PBE run on FeB-type hafnium monosilicide (010), 5.7 Å film finished: average nearest-neighbor distance = 2.542 Å, distance between the top and bottom atomic planes of the slab = 4.011 Å, shortest nearest-neighbor distance = 2.429 Å
PBE run on tetragonal Na₆PbO₅ (100) in I4mm, 11.7 Å film finished: average nearest-neighbor distance = 2.223 Å, distance between the top and bottom atomic planes of the slab = 11.53 Å, shortest nearest-neighbor distance = 2.114 Å
PBE run on ordered W₀.₅Mo₀.₅Si₂, (100) film, about 8 Å thick ({001} on the underlying tetragonal axes), with As for the outermost Si finished: average nearest-neighbor distance = 2.628 Å, thickness t measured between outermost atomic centres = 6.843 Å, nearest-neighbour separation between a substitutional atom and the host film = 2.697 Å
r2SCAN+D3(BJ) run on monoclinic ordered W₀.₅Mo₀.₅SSe in Pm, sheet, 1 layer finished: average nearest-neighbor distance = 2.445 Å, thickness t measured between outermost atomic centres = 3.223 Å, length of lattice vector a = 3.237 Å, unit-cell parameter b = 5.608 Å
PBEsol run on Fe3Co2Ni in Cmmm, (100) surface, 5.7 Å film finished: average nearest-neighbor distance = 2.406 Å, distance between the top and bottom atomic planes of the slab = 3.908 Å, shortest nearest-neighbor distance = 2.377 Å
PBEsol run on hexagonal tungsten mononitride (112̄0) in P6₃mc, 8.7 Å film finished: average nearest-neighbor distance = 1.987 Å, distance between the top and bottom atomic planes of the slab = 7.492 Å, shortest nearest-neighbor distance = 1.935 Å
PBEsol run on tetragonal IrGa₃ (100) in P4₂/mnm, 9.7 Å film finished: average nearest-neighbor distance = 2.445 Å, distance between the top and bottom atomic planes of the slab = 8.616 Å, shortest nearest-neighbor distance = 2.376 Å
PBEsol run on beta-molybdenum digermanide (001), 12.3 Å film finished: average nearest-neighbor distance = 2.657 Å, distance between the top and bottom atomic planes of the slab = 10.84 Å, shortest nearest-neighbor distance = 2.636 Å